Calculated properties

Crystal; Case; Functional; Remark; Luminescence band width at 0 K for capture of a hole by the defect with charge -1 [eV]
monoclinic hafnium oxide; N–N complex (NO–NO), O sites with 4 Hf ligands, mean bond length 2.20 Å, and 4 Hf ligands, mean bond length 2.20 Å, net spin moment 0 μB when the charge is 0 and 1 μB when it is -1, metastable geometry at charge 0; DD-r2SCAN; "one charge is never the lowest (negative U); a lower electronic state was found; the host also self-traps holes; such values missed their lab check"; 0.49